At the r²SCAN+rVV10 level, orthorhombic TiTl2O3 in Cmcm, No. 63 shows a formation energy from the elements of -2.0 eV per atom.
According to DFT-r2SCAN, tetragonal InCu2Ac2 in P4/mbm, No. 127 has a formation energy from the elements of -0.3 eV per atom.
At the DFT-r2SCAN level, orthorhombic IrCsGe in Cmcm, No. 63 shows a formation energy from the elements of -0.3 eV per atom.
At the DFT-r2SCAN level, AlOF in Pmn21 shows a formation energy from the elements of -3.5 eV per atom.
According to r²SCAN+rVV10, trigonal Cu2B3N3I2 in P321, No. 150 has a formation energy from the elements of -0.9 eV per atom.
At the r²SCAN+rVV10 level, Na3TlI4 in I4/mmm shows a formation energy from the elements of -1.3 eV per atom.
According to DFT-r2SCAN, hP12-WB2 in P63/mmc has a formation energy from the elements of -0.3 eV per atom.
According to DFT-r2SCAN, UAu2Pb in I4/mmm has a formation energy from the elements of -0.4 eV per atom.
At the DFT-r2SCAN level, UPt4Au in F-43m shows a formation energy from the elements of -0.7 eV per atom.
According to DFT-PBE, MnP-type ruthenium monophosphide has a formation energy from the elements of -0.6 eV per atom.
According to r²SCAN+rVV10, monoclinic AuLaC in C2/m, No. 12 has a formation energy from the elements of -0.5 eV per atom.
According to r²SCAN+rVV10, PbTi2O6 in P-31m has a formation energy from the elements of -2.6 eV per atom.
At the DFT-r2SCAN level, TbNi4Ga in F-43m shows a formation energy from the elements of -0.4 eV per atom.
According to r²SCAN+rVV10, orthorhombic Pt2IrY5As2 in Cmcm, No. 63 has a formation energy from the elements of -1.4 eV per atom.
At the r²SCAN+rVV10 level, monoclinic Re4Li4O7SeF16 in Pm, No. 6 shows a formation energy from the elements of -2.4 eV per atom.
At the DFT-PBE level, monoclinic Cu8Cs3Se6 in C2/m, No. 12 shows a formation energy from the elements of -0.5 eV per atom.